DFT results

DFT-LDA predicts that tetragonal CaAl2 (#141) has a density of states within about 0.4 eV of the Fermi level of 0.519 states/eV per atom. PBE+D3(BJ) predicts that neutral interstitial S in hexagonal ordered InSe0.5S0.5 (#187) (relative to the pure elements, supercell of 32 atoms) has a defect formation energy of 1.35 eV. DFT-LDA predicts that the (11-20) surface plane of trigonal ordered Ga0.5Al0.5P (#156) (5.8-Å-thick slab) has an electron affinity of 4.83 eV. PET-OMAD-S (machine-learned potential) predicts that Al7AsSb6 (R3m) has an elastic constant C44 of 26.03 GPa, a Poisson's ratio (Hill average) of 0.264 and a Vickers hardness (empirical estimate) of 4.449 GPa.